{"formula": "MgRh7", "sg": "Fm-3m", "xc": "DFT-r2SCAN", "g(EF) [per eV per atom]": 0.98}
{"formula": "orthorhombic ScSi3", "sg": "Cmcm, #63", "xc": "DFT-r2SCAN", "elastic constant C11 [GPa]": 180, "elastic constant C12 [GPa]": 53.4, "elastic constant C13 [GPa]": 69.3, "elastic constant C22 [GPa]": 149, "elastic constant C23 [GPa]": 48.2, "elastic constant C33 [GPa]": 215}
{"formula": "orthorhombic SnAg2Ca", "sg": "Pmmn, #59", "xc": "DFT-r2SCAN", "Bader partial charge averaged over Ca sites [e]": 1.39, "Bader partial charge averaged over Ag sites [e]": -0.43, "Bader partial charge averaged over Sn sites [e]": -0.54}
{"formula": "orthorhombic Bi5Sr", "sg": "Cmmm, #65", "xc": "r²SCAN+rVV10", "interband ε2 at 0.5 eV": 116, "interband ε2 at 0.75 eV": 95, "interband ε2 at 1 eV": 61, "interband ε2 at 1.25 eV": 45, "interband ε2 at 1.5 eV": 36, "interband ε2 at 2 eV": 27}
{"formula": "orthorhombic RhTaP", "sg": "Pnma, #62", "xc": "DFT-r2SCAN", "Bader partial charge averaged over Ta sites [e]": 1.39, "Bader partial charge averaged over Rh sites [e]": -0.52, "Bader partial charge averaged over P sites [e]": -0.87}
{"formula": "monoclinic PuK5O6", "sg": "C2/m, #12", "xc": "DFT-r2SCAN", "V/N [Å³ per atom]": 17.8}
{"formula": "orthorhombic ZnCa", "sg": "Pnma, #62", "xc": "DFT-r2SCAN", "interband ε2 at 0.5 eV": 74, "interband ε2 at 0.75 eV": 42, "interband ε2 at 1 eV": 29, "interband ε2 at 1.25 eV": 19, "interband ε2 at 1.5 eV": 13, "interband ε2 at 2 eV": 7.4}
{"formula": "orthorhombic FeCs2Te2", "sg": "Ibam, #72", "xc": "DFT-HSE06", "theoretical smallest valence-to-conduction band separation at the same k-point [eV]": 2.37, "theoretical Eg^SOC [eV]": 2.29}